crystal  space group  functional  atomic volume [Å³/atom]
Cs3(B12Cl12)I  R-3m  r²SCAN  24.1